Computed values

Task: estimate the LDA result for a neutral platinum-on-germanium antisite defect (PtGe) (site 2 of 3) in MgY2Pt3Ge4 (space group P-4m2) (30 atoms/cell).
Answer: density of states within about 0.4 eV of the Fermi level 0.439 states/eV per atom

Q: What does HSE06 give for a neutral vanadium monovacancy (v_{V}) in Hf4VC5 (space group I4/mmm) (50 atoms/cell)?
A: The density of states within about 0.4 eV of the Fermi level is 0.116 states/eV per atom.

Q: What does rev-vdW-DF2 give for a neutral ruthenium-on-molybdenum antisite defect (RuMo) in MoRu4Al3 (space group I4/mmm) (32 atoms/cell)?
A: The density of states within about 0.4 eV of the Fermi level is 0.588 states/eV per atom.

Q: What does TM give for Cu2GeS2Se (space group Imm2)?
A: The density of states within about 0.4 eV of the Fermi level is 0.095 states/eV per atom.